Calculated properties

| Crystal | Symmetry | Functional | Computed band gap [eV] |
|---|---|---|---|
| triclinic RbNaS2O7 | P-1 | DD-r2SCANH with spin-orbit coupling | 10.5 |
| orthorhombic ordered In0.2Al0.8Sb | Imm2 | HSEsol | 1.6 |
| cubic Zn3BeTe4 | P-43m | hybrid DFT (HSE06) | 2.8 |
| inverse trirutile Cr2WO6 | P42/mnm | hybrid DFT (HSE06) | 2.9 |